1. HfNa₂RbCl₈ (space group #10): r²SCAN+rVV10 computed band gap with spin-orbit coupling 0.00 eV
2. Pt₃Ti (space group #194): r²SCAN interband ε2 (3 eV) 34, interband ε2 (5 eV) 7.9